| Crystal | Symmetry | System | Theory | Remark | Substitution energy E_sub [eV] |
|---|---|---|---|---|---|
| KSnFI₂ | P2₁/m, monoclinic | Te dopant on an I site (Te_I) (5-fold site), 1 in 12 | LDA | doubtful: it includes the strain energy of another functional's geometry | 2.13 |
| TiGeTe4 | Cmc21 | Se substituting for Te (site 4 of 4), 1 in 24 | HSE06+D3(BJ) | - | -0.32 |
| scheelite-type LuVO4 | I41/a | Y substituting for Lu, 1 in 4 | GGA-PBEsol | - | -0.29 |
| Ca₃YAl₈ | P3m1, trigonal | Sn dopant on an Al site (Sn_Al) (site 3 of 4), 1 in 24 | HSE | doubtful: it includes the strain energy of another functional's geometry | -0.09 |
| dimagnesium silicide | P6̄2m, hexagonal | As dopant on a Si site (As_Si) (site 2 of 2), 1 in 18 | LDA | doubtful: it includes the strain energy of another functional's geometry | -1.34 |
| stannite-type Cu₂ZnSiTe₄ | - | Be dopant on a Si site (Be_Si), 1 in 5 | PET-OMat-S+D3(BJ) (machine-learned potential) | - | -0.44 |
| face-centered cubic elemental rhodium | - | substitutional Ni (Ni_Rh), 1 in 27 | GGA-PBEsol | - | 0.28 |
| Al5N4As | Cm | Sn substituting for Al (next to 4 N), 1 in 15 | PET-MAD-S 1.6 (machine-learned potential) | - | 4.21 |
| ScCo4Al8 | Immm | Pb substituting for Al (next to 5 Al, 4 Co and 1 Sc), 1 in 16 | LDA | doubtful: it includes the strain energy of another functional's geometry | 1.81 |
| Ba5P4 | Cmce | K substituting for Ba (14-fold site), 1 in 20 | r2SCAN+D4 | - | 1.50 |
| Ga4NP2As | Cm | Te substituting for P (site 2 of 4), 1 in 12 | GGA-PBEsol | - | 1.38 |
| YCu₂Zn₃ | P6/mmm, hexagonal | Ti dopant on an Y site (Ti_Y), 1 in 6 | GGA-PBEsol | - | 1.64 |
| Ta2GaC MAX phase | P63/mmc | Sc substituting for Ta, 1 in 16 | HSE | - | -0.68 |
| MAX-phase Ti₂GaC | - | Cl dopant on a C site (Cl_C), 1 in 8 | HSE | doubtful | 2.27 |
| CuAl2-type iron distannide | - | Nb dopant on a Fe site (Nb_Fe), 1 in 8 | HSE | not the ground state; doubtful: it includes the strain energy of another functional's geometry | -0.66 |
| thortveitite-type YPS | - | Ag dopant on an Y site (Ag_Y), 1 in 6 | GGA-PBEsol | - | 10.99 |
| TiMo₂VS₈ | P3m1, trigonal | P dopant on a S site (P_S) (site 2 of 8), 1 in 24 | HSE06+D3(BJ) | - | 2.56 |
| MgCd₂Zn₃Te₆ | Pm, monoclinic | Hg dopant on a Zn site (Hg_Zn) (site 3 of 3), 1 in 12 | r²SCAN | - | 0.64 |
| Zr₃S₄Se₂ | P3̄m1, trigonal | Br dopant on a Se site (Br_Se), 1 in 14 | r2SCAN+D3(BJ) | - | -0.34 |
| barium copper tin selenide | Ama2, orthorhombic | vanadium dopant on a Sn site, 1 in 4 | HSE | doubtful: it includes the strain energy of another functional's geometry | -0.68 |
| Y₂Sc₂GaN₅ | R3m, rhombohedral | Zr dopant on a Sc site (Zr_Sc) (site 2 of 2), 1 in 6 | vdW-DF3-opt1 | doubtful: it includes the strain energy of another functional's geometry | -0.29 |
| In₄P₂AsSb | Pmm2, orthorhombic | O dopant on a P site (O_P) (site 3 of 3), 1 in 8 | r2SCAN+D3(BJ)-ATM | doubtful | -0.94 |
| VNi₂Zn | P4/mmm, tetragonal | Cd dopant on a Zn site (Cd_Zn), 1 in 8 | OFR2 | doubtful: it includes the strain energy of another functional's geometry | 1.09 |
| C4A3 | I4̄3m, cubic | C dopant on an Al site (C_Al), 1 in 12 | PET-OMat-S (machine-learned potential) | - | 6.24 |